DFT results

[hybrid DFT (HSE06)] hexagonal Nb₂V₃Fe (P6₃/mmc), (10-10)-oriented surface, d_slab = 12.9 Å (remark: doubtful: it includes the strain energy of another functional's geometry): surface formation energy = 3.03 J m⁻²
[MACE-MPA-0 (machine-learned potential)] MnCoAl2 (Fm-3m), neutral Co vacancy, 32-atom cell, from the pure elements: defect formation energy = 1.97 eV
[DFT-LDA] fluorite-type PtSn2 (Fm-3m), Ta substituting for Pt, 1 in 8 (remark: doubtful): substitution energy E_sub = 2.75 eV
[r²SCAN+D3(BJ)] Rb2CuAuCl6 (I4/mmm), (100) surface, 3.5 Å film: IP = 5.55 eV
[DFT (PBEsol)] LaCO (C2/m), (010) surface, 4.0 Å film: surface formation energy = 0.79 J m⁻²
[DFT (r2SCAN)] trigonal Hg₃S₂Se (P3m1), (11-20)-oriented surface, d_slab = 6.3 Å: avg. NN distance rNN = 2.528 angstrom, film thickness measured between the outermost atomic centers = 4.767 angstrom, shortest nearest-neighbor distance = 2.476 angstrom
[hybrid DFT (HSE06)] cobaltic chloride, v_Co (q = 0) in a sheet, supercell of 32 atoms: IP = 7.79 eV
[DFT (r2SCAN)] rhombohedral RbCrSe₂ (R3m), (11-20)-oriented surface, d_slab = 7.6 Å: IP = 3.48 eV
[DFT (PBEsol)] tetragonal Pt₃Al (P4/mbm), Fe_Al, sublattice concentration 1/8: substitution energy E_sub = 2.34 eV
[DFT (PBEsol)] CdHgTe2 (Pnma), (001) surface, 18.0 Å film: surface formation energy = 0.05 J m⁻²
[DFT (PBEsol)] tetragonal Al₂SiTe (I-42d), (110)-oriented surface, d_slab = 18.9 Å: surface formation energy = 0.71 J m⁻²
[GAM] Ag6ZnGa (P4/mmm), Ge substituting for Ga, 1 in 4: density of states within about 0.4 eV of the Fermi energy = 0.291 states/eV per atom